{"compound": "SrCaTi2O6", "space_group": "Cmcm", "method": "RPBE", "remark": "doubtful: it includes the strain energy of another functional's geometry", "formation energy per atom [eV atom⁻¹]": -2.91}
{"compound": "InN3Sc2", "space_group": "P-3m1", "method": "DFT (PBE)", "formation energy per atom [eV atom⁻¹]": -1.14}
{"compound": "tetragonal MgO6Sr2W", "method": "DFT (r2SCAN)", "remark": "doubtful: it includes the strain energy of another functional's geometry", "formation energy per atom [eV atom⁻¹]": -3.05}
{"compound": "AuCu2NiSn2", "space_group": "I4mm", "method": "DFT (PBEsol)", "formation energy per atom [eV atom⁻¹]": -0.12}
{"compound": "Ga5Li18Si3", "space_group": "P3m1", "method": "DFT (r2SCAN)", "remark": "doubtful: it includes the strain energy of another functional's geometry", "formation energy per atom [eV atom⁻¹]": -0.25}
{"compound": "B3N2As", "space_group": "P-6m2", "method": "LAK", "remark": "doubtful: it includes the strain energy of another functional's geometry", "formation energy per atom [eV atom⁻¹]": 0.42}
{"compound": "HgK2Se4Si", "space_group": "I-4", "method": "PET-MAD-S 1.6 (machine-learned potential)", "formation energy per atom [eV atom⁻¹]": -0.91}
{"compound": "ordered MoSSe0.5Te0.5", "space_group": "P3m1", "method": "PBE+D3(BJ)", "formation energy per atom [eV atom⁻¹]": -0.71}
{"compound": "Pt3PdSi4", "space_group": "Pm", "method": "DFT (r2SCAN)", "remark": "doubtful: it includes the strain energy of another functional's geometry", "formation energy per atom [eV atom⁻¹]": -0.62}
{"compound": "BaPd2As2", "space_group": "P4/mmm", "method": "vdW-DF-cx", "remark": "doubtful: it includes the strain energy of another functional's geometry", "formation energy per atom [eV atom⁻¹]": -0.77}
{"compound": "Ga4Sb3P", "space_group": "P-43m", "method": "DFT-LDA", "remark": "doubtful: it includes the strain energy of another functional's geometry", "formation energy per atom [eV atom⁻¹]": -0.16}
{"compound": "Zr2Si3C3Sn2", "space_group": "R3m", "method": "TPSS", "remark": "doubtful: it includes the strain energy of another functional's geometry", "formation energy per atom [eV atom⁻¹]": 0.13}
{"compound": "Ag6F18MnTi2", "space_group": "P-3m1", "method": "PBE+U", "formation energy per atom [eV atom⁻¹]": -2.43}
{"compound": "I5Pb2Rb", "space_group": "I4/mcm", "method": "PET-MAD-S 1.6 (machine-learned potential)", "formation energy per atom [eV atom⁻¹]": -1.15}
{"compound": "ordered Mg0.375Zn0.625Se", "space_group": "Pm", "method": "DFT (PBE)", "remark": "doubtful: it includes the strain energy of another functional's geometry", "formation energy per atom [eV atom⁻¹]": -0.89}
{"compound": "BeCdSSe", "space_group": "R3m", "method": "PET-OMat-S (machine-learned potential)", "formation energy per atom [eV atom⁻¹]": -0.59}
{"compound": "S2Te2VW", "space_group": "P-6m2", "method": "PBE+D3(BJ)", "formation energy per atom [eV atom⁻¹]": -0.56}
{"compound": "kesterite Cu2Se4SnZn", "space_group": "I-4", "method": "DFT (PBEsol)", "formation energy per atom [eV atom⁻¹]": -0.37, "observed": "formation enthalpy = -391.91 kJ/mol, or -0.50773 eV/atom (298 K, calorimetry from elements)"}
{"compound": "C2SiTa", "space_group": "P3m1", "method": "DFT (PBE)", "formation energy per atom [eV atom⁻¹]": -0.02}
{"compound": "C2HfW", "space_group": "Pmm2", "method": "DFT (r2SCAN)", "formation energy per atom [eV atom⁻¹]": -0.13}
{"compound": "NbMoCN", "space_group": "P3m1", "method": "DFT (PBE)", "formation energy per atom [eV atom⁻¹]": -0.45}
{"compound": "InN2Y", "space_group": "R-3m", "method": "DFT (PBEsol)", "formation energy per atom [eV atom⁻¹]": -1.11}
{"compound": "AuCu3Mg2", "space_group": "R-3m", "method": "DFT-LDA", "formation energy per atom [eV atom⁻¹]": -0.25}
{"compound": "Mo3NbSe2Te6", "space_group": "Imm2", "method": "rVV10", "formation energy per atom [eV atom⁻¹]": -0.30}